Computed values

Task: estimate the PBEsol at r2SCAN's lattice result for the N_Si–Hᵢ pair in silicon (Si) (charge 0, C3v symmetry).
Answer: bond length H-Si (at the defect, 64-site cell, one k-point) 1.501 Å and mean distance from N to 3 Si neighbours (for the defect's N, 64-site cell, one k-point) 1.845 Å

Q: What does PBE0-D3(BJ)//ωB97X-D3(BJ) give for the homogeneous gas-phase Nb((CH₃)₃CN)(N(CH₃)₂)3 + SiH₄ reaction producing Nb((CH₃)₃CNH)(N(CH₃)₂)3(SiH₃) (remark: not checked against measurements)?
A: The reaction enthalpy at 298 K is 21.1 kJ/mol.